Simulation summary

1. YCrC2 in P63/mmc: r2SCAN Fermi-level density of states 0.38 per eV per atom
2. LiBaAgGeS4 in I-4: r2SCAN shifted to the HSE06 gap calculated optical absorption onset relative to E_g 1.08 eV, energy at which direct absorption first reaches 10 per micrometre 3.76 eV, optical absorption coefficient for vertical transitions at a wavelength of 589 nm 0.00 per μm, photovoltaic efficiency limit of a 0.5 μm film from direct optical transitions 1.2 %
3. KCuInCl6 in C2: r2SCAN+U+rVV10 magnetic moment 0.1 Bohr magnetons per atom
4. CsNpTiS4 in P-1: r2SCAN+rVV10 cell volume per atom 29 Å3/atom
5. potassium bromoplatinate (K2PtBr6) in C2/m: r2SCAN+rVV10 shifted to the HSE06 gap calculated optical absorption onset relative to E_g 0.33 eV, energy at which direct absorption first reaches 10 per micrometre 2.85 eV, optical absorption coefficient for vertical transitions at a wavelength of 589 nm 0.00 per μm, photovoltaic efficiency limit of a 0.5 μm film from direct optical transitions 10.8 %
6. Pt2Al3 in P-3m1: r2SCAN volume-normalised absorption cross-section of a small spherical particle in water over 400–700 nm 16 μm²/μm³, volume-normalised absorption cross-section of a small spherical particle in water over 700–1350 nm 9.4 μm²/μm³
7. Na3PmEr2S6 in C2/m: r2SCAN electron DOS effective mass 1.4 m_e, effective density of states at the conduction band edge at room temperature 4.1e+19 cm^-3, energy offset of the second conduction band from the first 0.40 eV, effective mass (holes) 1.1 m_e, DOS effective mass m*_DOS (holes) 2.2 m_e, valence band effective density of states N_v at room temperature 8e+19 cm^-3
8. NbPCl10 in P-1: r2SCAN+rVV10 elastic shear modulus 7.0 GPa, E-modulus 17.6 GPa, lateral contraction ratio ν 0.26, ρ 2.57 g/cm3, B 12.2 GPa, universal elastic anisotropy index 0.35